DFT results

Pb2Hg4S3Te3 (P3m1, No. 156)
functional: DFT-PBE
remark: doubtful: it includes the strain energy of another functional's geometry
formation energy per atom: -0.24 eV/atom

Ti4TaN5 (Immm, No. 71)
functional: DFT-PBEsol
formation energy per atom: -1.80 eV/atom

Hf2Nb3C2N3 (C2/m, No. 12)
functional: DFT-PBEsol
formation energy per atom: -1.26 eV/atom

Nb2AsP (Imm2)
functional: MACE-MPA-0 (machine-learned potential)
formation energy per atom: -0.81 eV/atom

TaMoCN (Pmm2, No. 25)
functional: SevenNet-0 (machine-learned potential)
formation energy per atom: -0.38 eV/atom

Cr6AlSi (Pm-3, No. 200)
functional: DFT-PBE
formation energy per atom: -0.21 eV/atom

Ba2SnTiO6 (P4/mmm), started as Pmmm
functional: rSCAN
remark: doubtful: it includes the strain energy of another functional's geometry
formation energy per atom: -2.94 eV/atom

HfRuTiN3 (Imm2, No. 44)
functional: SevenNet-0 (machine-learned potential)
formation energy per atom: -1.07 eV/atom

AgCuSn (I4/mmm)
functional: PBEsol+D3(BJ)
formation energy per atom: 0.00 eV/atom

HfZr4O10 (R-3m)
functional: DFT-PBE
formation energy per atom: -3.41 eV/atom

CuGeAl2S5 (P3m1)
functional: DFT (LDA)
remark: doubtful: it includes the strain energy of another functional's geometry
formation energy per atom: -0.76 eV/atom

BaMn3V4O12 (P1, No. 1)
functional: PBE+U
formation energy per atom: -2.42 eV/atom